First-principles data

RPBE//rev-vdW-DF2 gives the reaction CNH2* → NH2* + C* on Rh(111) precovered with 4.0 C per nm² (1.01 nm² cell) (remark: the layer rearranges into a higher form than its reference, and a lower one may exist) a transition-state energy relative to the adsorbed reactant of 2.10 eV, a reverse reaction barrier with respect to separately adsorbed products of 0.99 eV and a ΔΔE_TS (covered − clean, each vs. gas phase) of 0.39 eV.
optB88-vdW//rev-vdW-DF2 gives the dissociation of adsorbed CCO into adsorbed C2 and O on O-precovered Mo(110) (10.7 O atoms per nm²) (supercell area of 1.12 nm²) (remark: the same calculation in rev-vdW-DF2 missed its lab check on clean surfaces' barriers; the layer has a lower arrangement that the search missed; the barrier may be too high, as the path starts above the reactants' lowest state; the layer rearranges into a higher form than its reference, and a lower one may exist) a transition-state energy relative to the adsorbed reactant of 2.24 eV and a ΔΔE_TS (covered − clean, each vs. gas phase) of 1.93 eV.
r2SCAN+rVV10//rev-vdW-DF2 predicts that the reaction Al(acac)(CH3)* → Al(acac)* + CH3* on Ru(0001) (acac: acetylacetonate) (remark: the same calculation in rev-vdW-DF2 missed its lab check) has a transition-state energy relative to the adsorbed reactant of 0.90 eV.
r2SCAN+rVV10//rev-vdW-DF2 predicts that *CH3CC(O)CCHCHC → *CH2CC(O)CCHCHC + *H over Ir(111) (remark: the same calculation in rev-vdW-DF2 missed its lab check) has a transition-state energy relative to the adsorbed reactant of 0.40 eV.
optB88-vdW//rev-vdW-DF2 gives loss of one F atom from adsorbed SiCl2F to the surface, forming SiCl2* and F*, on Si-terminated TaSi2(10-12) (remark: the same calculation in rev-vdW-DF2 missed its lab check; the saddle has no imaginary mode on a rigid slab) a transition-state energy relative to the adsorbed reactant of 0.29 eV.